First-principles data

[r2SCAN meta-GGA] amorphous InGaZnO4, Ga atom (bonded to 4 O at 1.83 to 1.89 Å), defect-free, quenched sample 5 (remark: such values missed their lab check; a learned potential made the glass; the sign means little, as η is near 1): ⁷¹Ga quadrupole coupling C_Q (eQV_zz/h) = -15.1 MHz, EFG tensor asymmetry = 0.93